- α-cristobalite SiO₂(101) surface with 4.9 single silanol groups per nm², N atom (in C4H13N2O3Si; bonded to 2 C and Si; one of 2 alike) of the adsorbed product of the step O-SiH(NMe2)2* + O3 → O-SiH(NMe2)(NMeCH2-OOOH)* (earlier: SiH(NMe2)3 binds at O-H and loses NMe2 as HNMe2), adsorbate coverage of 0.61 per nm²: HSE06 ΔSCF on r2SCAN+rVV10 geometries (remark: not checked against measurements; the product may have lower forms) core-level N 1s binding-energy shift (relative to N bonded to 2 C and Si in gaseous SiH(NMe2)3) 0.86 eV
- Ru(0001), with a full layer of H in fcc hollows, N atom (in a molecule with no bond to the surface; bonded to 2 C and Hf; one of 3 alike) of intact adsorbed HfCp(NMe2)3, coverage 0.99 per nm²: r2SCAN ΔSCF on r2SCAN+rVV10 geometries (remark: not checked against measurements; at best metastable, as a reacted form is lower) core-level N 1s binding-energy shift (relative to N bonded to 2 C and Hf in gaseous HfCp(NMe2)3, a mean over 3 such atoms, after adding the adsorbate-free surface's work function) -0.63 eV, initial-state part of the N 1s shift (relative to N bonded to 2 C and Hf in gaseous HfCp(NMe2)3, a mean over 3 such atoms, after adding the adsorbate-free surface's work function) 0.97 eV, final-state (screening) part of the N 1s shift (relative to N bonded to 2 C and Hf in gaseous HfCp(NMe2)3, a mean over 3 such atoms, after adding the adsorbate-free surface's work function) -1.60 eV